Calculated properties

Compound, Space group, System, Method, Calculated E_g [eV]
LuAlO3, Imma, +1.5% shear strain between [100] and [010], SCAN, 5.08
CO2, P42/mnm, -, HSE03, 1.53